DFT results

SrLa4Cr5O15 (C2/m, no. 12)
functional: r2SCAN+U
number of 2p electrons per oxygen atom in filled states: 4.9
centre of gravity of the occupied O 2p states with respect to the Fermi energy: -3.43 eV

AlIrO4 (Cmmm, no. 65)
functional: HSE06 hybrid DFT
calculated band gap Eg: 1.11 eV

Cs2MnTe2 (Ibam)
functional: r2SCAN+rVV10
pressure coefficient of the band gap dE_g/dP: -66.5 meV/GPa
calculated derivative of the band gap with respect to ln V: 1.19 eV
calculated hydrostatic deformation potential of the lowest direct gap (dE/d ln V): 1.34 eV
relative change in magnetic moment per unit volumetric strain, (dM/M)/(dV/V): 0.10
bulk modulus: 17.8 GPa

KLi2BN2 (I4/mmm, no. 139)
functional: r2SCAN meta-GGA
effective mass of electrons in the (001) plane: 0.41 mₑ
effective electron mass in the c direction: 1.0 mₑ

Y2Ag5Zn5 (Pmmm, no. 47)
functional: r2SCAN meta-GGA
mean Y Bader volume: 17.1 Å³
mean Ag Bader volume: 20.3 Å³
mean Zn Bader volume: 16.8 Å³

ZrMoO4 (I4_1/amd, no. 141)
functional: HSE06 hybrid DFT
maximum absolute site-projected moment within Mo spheres: 1.29 Bohr magnetons

CaZn4 (Cmcm, no. 63)
functional: r2SCAN meta-GGA
ε2^inter(3 eV): 6.1
ε2^inter(5 eV): 4.5

RbLiSnCl4 (P2_1/m, no. 11)
functional: r2SCAN+rVV10 shifted to the HSE06 gap
RI (long-wavelength limit): 1.83
optical permittivity ε_opt: 3.35
refractive index n (λ = 589 nm): 1.88
static electronic birefringence: 0.046
Δn at 589 nm: 0.047
Abbe number (νd): 23

Sc4Pt7Si2 (Pbam, no. 55)
functional: r2SCAN meta-GGA
nearest-neighbour Pt–Si distance: 2.38 Å
nearest-neighbour Sc–Pt distance: 2.77 Å
nearest-neighbour Sc–Si distance: 2.83 Å

FeVF6 (R-3, no. 148)
functional: r2SCAN+U
nearest-neighbour V–F distance: 1.93 Å
nearest-neighbour Fe–F distance: 1.94 Å

Y2ScGa (P4/mmm, no. 123)
functional: r2SCAN meta-GGA
largest sphere-integrated spin magnetic moment: 0.83 Bohr magnetons

Sr3Rh2Ga9 (Immm, no. 71)
functional: r2SCAN meta-GGA
ε2^inter(3 eV): 12
ε2^inter(5 eV): 7.1

KSrScBr6 (P-31c, no. 163)
functional: r2SCAN+rVV10
Sr NQCC (absolute value): 17.8 MHz
highest ν_NQR(Sr): 2.97 MHz
scandium electric field gradient (Vzz): -0.22 ×10²¹ V/m²
Sc quadrupolar asymmetry parameter ηQ: 0.00
Sc NQCC (absolute value): 1.18 MHz
highest ν_NQR(Sc): 0.253 MHz

Sr2YPd9 (R-3m, no. 166)
functional: r2SCAN meta-GGA
formation energy per atom: -0.58 eV/atom

Y3Mg3IrCuZn (P-6, no. 174)
functional: r2SCAN meta-GGA
stiffness coefficient c11: 90.5 GPa
stiffness coefficient c12: 42.0 GPa
stiffness coefficient c13: 60.3 GPa
stiffness coefficient c33: 89.1 GPa
stiffness coefficient c44: 40.1 GPa

Zr2CrZn (P4/mmm)
functional: r2SCAN meta-GGA
nearest-neighbour Zr–Cr distance: 2.87 Å
nearest-neighbour Zr–Zn distance: 2.89 Å

C18H19BrO2 (P2_1, no. 4)
functional: HSE06 hybrid DFT
calculated Eg^dir: 3.77 eV
calculated energy gap including spin-orbit interaction: 3.73 eV

Tl2Ti(IO3)6 (R-3, no. 148)
functional: r2SCAN meta-GGA
mean net atomic charge of Tl from Bader analysis: 0.86 e
mean net atomic charge of Ti from Bader analysis: 2.40 e
mean net atomic charge of I from Bader analysis: 2.71 e
mean net atomic charge of O from Bader analysis: -1.13 e

Ba3Cu3Ga8 (Immm)
functional: r2SCAN meta-GGA
ε2^inter(0.5 eV): 52
ε2^inter(0.75 eV): 39
ε2^inter(1 eV): 32
ε2^inter(1.25 eV): 29
ε2^inter(1.5 eV): 28
ε2^inter(2 eV): 24

Sr2Rh2Ga (Immm, no. 71)
functional: r2SCAN meta-GGA
strontium 4d density of states at the Fermi energy per eV per strontium atom: 0.31
rhodium 4d density of states at the Fermi energy per eV per rhodium atom: 0.42
gallium 4s density of states at the Fermi energy per eV per gallium atom: 0.097
gallium 4p density of states at the Fermi energy per eV per gallium atom: 0.41

Ag5In2Sn (I4/mmm, no. 139)
functional: r2SCAN meta-GGA
mean atomic volume: 19.8 Å³/atom

LaYAg3 (Cmcm, no. 63)
functional: r2SCAN meta-GGA
formation energy per atom: -0.28 eV/atom

Sr2ZnTaO6 (P2_1/c, no. 14)
functional: r2SCAN meta-GGA
calculated band gap Eg of the nonmetallic spin channel: 4.98 eV

MnH10As4O16 (P-1)
functional: r2SCAN+U+rVV10
number of 3d electrons per manganese atom in filled states: 5.1
DOS-weighted average of E − E_VBM over occupied Mn 3d states: -1.91 eV
number of 1s electrons per hydrogen atom in filled states: 0.3
DOS-weighted average of E − E_VBM over occupied H 1s states: -8.33 eV
number of 4s electrons per arsenic atom in filled states: 0.6
DOS-weighted average of E − E_VBM over occupied As 4s states: -10.78 eV